## Mg2SiGeAs4 (space group I-4)
hybrid DFT (HSE06) results
theoretical E_gap: 1.9 eV

## Mg3Hf2TiIr3Al3 (space group Imm2)
GW (G0W0@PBE) results
theoretical E_gap: 1.4 eV

## MgCdSn2Bi4 (space group I-4)
DFT (r2SCAN) results
theoretical E_gap: 0.0 eV

## Ga4NPAs2 (space group P-42m)
HSE12s results
remark: doubtful
theoretical E_gap: 0.4 eV